Computed values

## InGaZnO<sub>4</sub> in a low-density amorphous state at 5.53 g/cm³, O atom (bonded to 1 In, 1 Ga and 2 Zn; 2.72 Å from the defect) at an O vacancy holding two H (charge 0; as two H on metals; the missing O was bonded to 4 In; nearest metals In at 2.1 Å, In at 2.3 Å, In at 2.3 Å, In at 2.5 Å and Zn at 3.5 Å)
r2SCAN results
remark: not checked against measurements; a learned potential made the glass; the structure isn't a minimum in HSE06; with the core hole its sign may differ
initial-state O 1s binding-energy shift (relative to its element's mean in the defect-free film): 0.02 eV
initial-state O 1s binding-energy shift (relative to the same atom without the defect): -0.08 eV